DFT results

formula  case  method  remark  result
Si at the Σ13 (510)[001] symmetric tilt grain boundary in fcc Cu  one solute atom per 0.98 nm²  r²SCAN  only its sign was checked against measurements  free-surface minus interface segregation energy per solute atom (Rice-Wang, negative = embrittling), with the most stable site on either fracture surface -0.11 eV; change in the Griffith work of interfacial separation due to the solute (most stable site on either fracture surface) -0.02 J/m2
Ar at the hcp Ru Σ7 (21-30)[0001] symmetric tilt GB  one solute atom per 0.61 nm²  PBEsol  only its sign in r2SCAN was checked against measurements; the host has moments that may be an artifact  free-surface minus interface segregation energy per solute atom (Rice-Wang, negative = embrittling), with the most stable site on either fracture surface -5.95 eV
Sb at the Σ13 symmetric tilt grain boundary of bcc Mo with boundary plane (431) and tilt axis [-111]  one solute atom per 1.01 nm²  RPBE  only its sign in r2SCAN was checked against measurements  free-surface minus interface segregation energy per solute atom (Rice-Wang, negative = embrittling), with the most stable site on either fracture surface -2.38 eV